Calculations on orthorhombic TaTi₃O₈ in Pmmm, No. 47 with DFT-r2SCAN yield a V/N of 10.9 Å³ per atom. With DFT-PBE, we obtain for the (010) face of monoclinic InAl₄P₃As₂ in Cm, No. 8 (slab thickness = 8.0 Å) a mean nearest-neighbour distance of 2.397 Å, a vertical distance between the film's topmost and bottommost nuclei of 6.907 Å and a shortest interatomic distance d_min of 2.341 Å. Experimentally, MnS (α, Fm-3m) has an ordered moment of 5 μB (for Mn, 4.2 K). Calculations on tetragonal manganese sulfide (MnS) in I-4m2, No. 119 with DFT-r2SCAN yield a max. atomic spin moment m_s of 4.127 μ_B. With DFT-PBE, we obtain for the (10-11) surface of ilmenite NaSbO3 in R-3 (18.0 Å film) a CBM depth below vacuum of 4.55 eV. With DFT-PBE, we obtain for tetragonal ZrSn₂GeO₈ in I-4, No. 82 a V/N of 11.3 Å³ per atom. Calculations on As substituting for Si (site 5 of 5) in SnGeSi14 in P-42m (1 in 28) with DFT-PBE yield an a-axis length of 5.567 Å, a unit cell dimension c of 11.08 Å, a mean dopant-site bond length (CN = 4) of 2.458 Å and a relative change in volume per atom of 0.198 %. With DFT-PBEsol, we obtain for the (11-20) face of hexagonal CoAg in P-6m2, No. 187 (slab thickness = 9.3 Å) a workfunction of 4.33 eV. With DFT-PBE, we obtain for a Pt-for-Cu substitution (Pt_{Cu}) in orthorhombic Au₃Cu in Cmmm, No. 65 (25% Pt-doped) a DOS within ~0.4 eV of E_F of 0.304 states/eV per atom. Calculations on monoclinic Sn₂SSe₃ in Pc, No. 7 with TPSS yield a calculated energy band gap of 0.79 eV. With DFT-PBEsol, we obtain for Ga substituting for Si (next to 2 C) in Si4C3Ge in Pmm2 (1 in 16) a substitution energy of -0.37 eV. With DFT-PBEsol, we obtain for monoclinic Al₈P₃As₂Sb₃ in Pm, No. 6 an electron band mass of 0.29 m0. Calculations on a sheet of HfNI in R-3m (1 layer) with DFT (LDA) yield an electron band mass of 0.75 m0.